1. trigonal LiSAF [P312, no. 149]: GW (G0W0 from PBEsol) calculated bandgap energy 11.55 eV [experiment: LiSrAlF6 (P-31c): optical gap 10.4 eV (optical absorption edge)]
2. monoclinic ordered GeS₀.₁₂₅Se₀.₈₇₅ [Pm, no. 6], ε_biax = -2.4% in the (001) plane: rev-vdW-DF2 calculated bandgap energy 0.25 eV